Calculated properties

Task: estimate the r2SCAN meta-GGA result for rhombohedral CrN32Si15 (R-3) (remark: the magnetic order is undecided).
Answer: maximum local moment m_max 1.82 Bohr magnetons, saturation magnetization 0.07 T and FM stabilisation energy against the most favourable competing order 1 meV per magnetic atom

Task: estimate the r2SCAN meta-GGA result for Ba3GaN (Pnma).
Answer: maximum local moment m_max 0.58 Bohr magnetons, saturation magnetization 0.00 T, magnitude of the spin polarisation P at the Fermi energy 0.00 % and FM stabilisation energy against the most favourable competing order -25.4 meV per magnetic atom

Q: What does r2SCAN+rVV10 give for trigonal Ag2BaMnO8V2 (P-3) (remark: the magnetic order is undecided)?
A: The maximum local moment m_max is 4.03 Bohr magnetons, the saturation magnetization is 0.31 T and the FM stabilisation energy against the most favourable competing order is 0.0 meV per magnetic atom.

Task: estimate the r2SCAN+U result for triclinic La4MnNiO12Ti2 (P-1).
Answer: maximum local moment m_max 4.15 Bohr magnetons, saturation magnetization 0.00 T and FM stabilisation energy against the most favourable competing order -4 meV per magnetic atom

Task: estimate the r2SCAN meta-GGA result for K2NaFeO3 (P-1).
Answer: maximum local moment m_max 3.53 Bohr magnetons, saturation magnetization 0.00 T and FM stabilisation energy against the most favourable competing order -96 meV per magnetic atom

Task: estimate the r2SCAN+U result for trigonal Ba5O14V5 (P-3m1) (remark: the magnetic order is undecided).
Answer: maximum local moment m_max 1.81 Bohr magnetons, saturation magnetization 0.23 T and FM stabilisation energy against the most favourable competing order 0.0 meV per magnetic atom

Q: What does r2SCAN meta-GGA give for tetragonal Mn3MoNi12 (P4/mmm) (remark: the magnetic order is undecided)?
A: The maximum local moment m_max is 3.64 Bohr magnetons, the saturation magnetization is 0.00 T, the magnitude of the spin polarisation P at the Fermi energy is 0.00 % and the FM stabilisation energy against the most favourable competing order is -1 meV per magnetic atom.

Task: estimate the r2SCAN meta-GGA result for Ba3AlO5 (I4/mcm).
Answer: maximum local moment m_max 0.43 Bohr magnetons, saturation magnetization 0.08 T, magnitude of the spin polarisation P at the Fermi energy 100 % and FM stabilisation energy against the most favourable competing order 46 meV per magnetic atom

Task: estimate the r2SCAN meta-GGA result for rhombohedral O3TiV (R-3).
Answer: maximum local moment m_max 1.86 Bohr magnetons, saturation magnetization 0.00 T and FM stabilisation energy against the most favourable competing order -286 meV per magnetic atom

Task: estimate the r2SCAN meta-GGA result for La2RhZn (Amm2) (remark: the magnetic order is undecided).
Answer: maximum local moment m_max 0.08 Bohr magnetons, saturation magnetization 0.03 T and magnitude of the spin polarisation P at the Fermi energy 11 %

Q: What does r2SCAN meta-GGA give for monoclinic B8NbP8Si15 (C2) (remark: the magnetic order is undecided)?
A: The maximum local moment m_max is 0.38 Bohr magnetons, the saturation magnetization is 0.02 T and the FM stabilisation energy against the most favourable competing order is -2 meV per magnetic atom.

Task: estimate the r2SCAN+rVV10 result for monoclinic Cl4MnTl2 (P21/m).
Answer: maximum local moment m_max 4.19 Bohr magnetons, saturation magnetization 0.00 T and FM stabilisation energy against the most favourable competing order -2 meV per magnetic atom